| Compound | System | Functional | Remark | Segregation energy relative to the equivalent site in bulk NiAl (negative if bound), most stable site [eV] |
|---|---|---|---|---|
| Mn substituting for Ni at the Σ5 (310)[001] symmetric tilt grain boundary in CsCl-type NiAl | 1.29 solute atoms per nm² | r²SCAN | not checked against measurements | -0.69 |